orthorhombic CoSb2 (cobalt diantimonide) (Pnnm), holes by HSE06 + SOC → Seebeck coefficient at 600 K (doping 1e+18 per cm³) 0 μV/K, Seebeck coefficient at 600 K (doping 1e+19 per cm³) 0 μV/K, Seebeck coefficient at 600 K (doping 1e+20 per cm³) 0 μV/K, Seebeck coefficient at 600 K (doping 1e+21 per cm³) 1 μV/K